- BeCdSeTe [Pmm2], +1.5% biaxial strain in the (100) plane: DFT-r2SCAN min. optical phonon freq. at Γ (imag. as negative) 67.46 1/cm
- Pd3Si [Pm-3m], on the lattice of Ni3Si: DFT-PBEsol min. optical phonon freq. at Γ (imag. as negative) 236.7 1/cm
- MgSnZn2Te4 [C2/m]: PET-MAD-S 1.6 (machine-learned potential) min. optical phonon freq. at Γ (imag. as negative) 16.58 1/cm
- monoclinic Cu2GeS3 [Cc], +0.8% uniaxial strain along [001]: DFT-PBEsol min. optical phonon freq. at Γ (imag. as negative) 67.29 1/cm
- trigonal Sc₂CF₂ [P3̄m1]: HSE06+D3(BJ) min. optical phonon freq. at Γ (imag. as negative) 197.4 1/cm
- orthorhombic CuRb₃I₂ [Immm], at the lattice parameters of Rb₃AuI₂: HSE03 min. optical phonon freq. at Γ (imag. as negative) 36.39 1/cm
- perovskite AlTi₃C, +0.75% [110] uniaxial strain: DFT-HSE06 min. optical phonon freq. at Γ (imag. as negative) 215.4 1/cm
- VIr2Zn [P4/mmm], at 2 GPa: DFT-HSE06 min. optical phonon freq. at Γ (imag. as negative) 76.49 1/cm
- cubic Ni₇Fe [Fm3̄m], at the lattice parameters of FePd₇: EAM (force field) min. optical phonon freq. at Γ (imag. as negative) 46.54 1/cm
- Ta2Si [I4/mcm], +1.2% biaxial strain in the (110) plane: PET-OMAD-S (machine-learned potential) min. optical phonon freq. at Γ (imag. as negative) 90.55 1/cm
- rhombohedral ZnSnTe₂ [R3m], under 1 GPa pressure: r2SCAN+rVV10 min. optical phonon freq. at Γ (imag. as negative) 33.79 1/cm
- orthorhombic B₄PAsSb₂ [Pmm2], under 3 GPa pressure: DFT-r2SCAN min. optical phonon freq. at Γ (imag. as negative) 113.5 1/cm, orientation-averaged phonon thermal conductivity at 300 K 165.0 W/mK, average lattice thermal conductivity of the isotopically pure crystal at 300 K 202.6 W/mK
- tetragonal V₃NbCo₄ [I4/mmm]: HSEsol min. optical phonon freq. at Γ (imag. as negative) 77.48 1/cm
- CdZn2SSe2 [Cm], +1% uniaxial strain along [100]: DFT-PBEsol min. optical phonon freq. at Γ (imag. as negative) 51.86 1/cm
- MgAu2F8 [C2/m], -4.5% biaxial strain in the (001) plane: r2SCAN+D3(BJ) min. optical phonon freq. at Γ (imag. as negative) -49.74 1/cm
- trigonal nickel diselenide (NiSe₂) [P3̄m1]: HSE06+D3(BJ) min. optical phonon freq. at Γ (imag. as negative) 141.3 1/cm